With harmonic transition-state theory on rev-vdW-DF2, we obtain for cyclo[CCCCCH(O)CH]_ad → CCHCH(O)CCC_ad on the (110) surface of Mo (remark: this method missed its lab check on barriers) a log10 of the forward rate constant in s⁻¹ (200 °C) of 9.1, a log10 of the forward rate constant in s⁻¹ (300 °C) of 9.9, a log10 of the forward rate constant in s⁻¹ (400 °C) of 10.4 and a log10 of the backward rate constant in s⁻¹ (300 °C) of 2.1.

Calculations on Rh(CH2CHCHCH2)(a) → Rh(CH2CHCCH2)(a) + H(a) on the Rh(211) facet with harmonic transition-state theory on optB88-vdW//rev-vdW-DF2 (remark: the same calculation in rev-vdW-DF2 missed its lab check on barriers) yield a log10 of the forward rate constant in s⁻¹ (200 °C) of 4.6, a log10 of the forward rate constant in s⁻¹ (300 °C) of 6.0, a log10 of the forward rate constant in s⁻¹ (400 °C) of 7.0 and a log10 of the backward rate constant in s⁻¹ (300 °C, per site at unit coverages) of 6.8.

Calculations on the reaction dmbd* → CH3C(CH)C(CH2)CH3* + H* on Ru(10-11) (dmbd: 2,3-dimethylbutadiene) with harmonic transition-state theory on rev-vdW-DF2 (remark: this method missed its lab check on barriers) yield a log10 of the forward rate constant in s⁻¹ (200 °C) of 11.8, a log10 of the forward rate constant in s⁻¹ (300 °C) of 12.0, a log10 of the forward rate constant in s⁻¹ (400 °C) of 12.3, a log10 of the backward rate constant in s⁻¹ (300 °C, per site at unit coverages) of 6.5 and a log10 of the reaction probability per collision from the gas (300 °C) of 0.0.

Calculations on the reaction Si(CH3)(OC(CH3)(CHC(CH3)(O)))* → acac* + SiCH3* on Ir(111) (acac: acetylacetonate) with harmonic transition-state theory on rev-vdW-DF2 (remark: this method missed its lab check on barriers) yield a log10 of the forward rate constant in s⁻¹ (200 °C) of 6.8, a log10 of the forward rate constant in s⁻¹ (300 °C) of 7.9, a log10 of the forward rate constant in s⁻¹ (400 °C) of 8.6 and a log10 of the backward rate constant in s⁻¹ (300 °C, per site at unit coverages) of 9.3.